Calculated properties

Task: estimate the DFT (r2SCAN) result for Mo_i in amorphous Zr₂Al₂O₇ (total cell charge +1, mean over cells of the lowest-energy site) (remark: a learned potential made the glass).
Answer: Bader charge of Mo 1.33 e and net spin moment 1 μB

Task: estimate the DFT (r2SCAN) result for Mo on Ru's site in amorphous Ru80P20 (mean over sites) (remark: a learned potential made the glass).
Answer: Bader charge of Mo 0.89 e, Bader volume of Mo 12.9 Å³, magnetic moment of Mo 0.0 μB and distance from Mo to its nearest atom 2.50 Å

Q: What does r²SCAN on r²SCAN+rVV10 geometries give for a surface Mo atom (bonded to O and 10 Mo, and to O of the adsorbate; 1.1 Å below the adsorbate-free surface's top heavy atom) beside intact adsorbed acetic acid on Mo(110), with half a layer of O in threefold hollows (2×1) (coverage 0.89 per nm²)?
A: The Bader charge of Mo (ground state) is 0.52 e and the Bader charge of Mo (with the core hole, counting its charge) is 0.09 e.

Task: estimate the DFT (r2SCAN) result for molybdenum on a ruthenium site at an antiphase domain boundary lying on (112) in ruthenium aluminide (RuAl) (Pm-3m) (displacement vector 1/2[11-1], after lateral displacement from the ideal structure).
Answer: Bader charge of Mo (on the site nearest the fault plane) -0.09 e, distance from Mo to its nearest atom (on the site nearest the fault plane) 2.457 Å, Bader charge of Mo (far from the fault) -0.15 e, distance from Mo to its nearest atom (far from the fault) 2.636 Å and relaxation volume (far from the fault) 4.7 Å³

Q: What does DFT (r2SCAN) give for a Mo dopant on a Hf site (Mo_{Hf}) in hafnium nitride (HfN) (Fm-3m)?
A: The Bader charge of Mo is 1.01 e, the magnetic moment of Mo is 0.0 μB, the relaxation volume is -2.3 Å³ and the shortest Mo-N distance is 2.31 Å.

Task: estimate the r²SCAN on r²SCAN+rVV10 geometries result for a Mo atom (in ClMoO2; bonded to 2 O and Cl, and to S of the surface) of the adsorbed product of the step S-H* + MoO2Cl2 → S-MoO2Cl* + HCl on zinc-blende ZnS(110), with one H2S for each top Zn, a third of them split into SH and H (coverage 0.82 per nm²) (remark: the surface is metastable, as it has a lower form; the product may have lower forms; less sure, as electrons probably drifted into a level that the hole pulls down).
Answer: Bader charge of Mo (with the core hole, counting its charge) 1.94 e and adsorbate's gain of Bader electrons with the core hole (which overstates the charge transfer) 0.68

Task: estimate the r²SCAN on r²SCAN+rVV10 geometries result for a Mo atom (bonded to O and 4 Cl, and to O of the surface) of intact adsorbed MoOCl4 on Ru(0001)-(2×2) with 0.25 ML of O in hcp sites (θ = 0.99 nm⁻²) (remark: at best metastable, as a reacted form is lower).
Answer: Bader charge of Mo (ground state) 2.09 e, Bader charge of Mo (with the core hole, counting its charge) 1.66 e and adsorbate's gain of Bader electrons with the core hole (which overstates the charge transfer) 1.14

Task: estimate the r²SCAN on r²SCAN+rVV10 geometries result for a Mo atom (bonded to 2 O and 2 Cl, and to 2 N of the surface) of intact adsorbed MoO2Cl2 on Si(100)-(2×1), with one NH2 and one H on each dimer, and every NH2 on the same side of the row (coverage 0.85 per nm²) (remark: at best metastable, as a reacted form is lower; less sure, as electrons probably drifted into a level that the hole pulls down).
Answer: Bader charge of Mo (with the core hole, counting its charge) 2.11 e and adsorbate's gain of Bader electrons with the core hole (which overstates the charge transfer) 0.67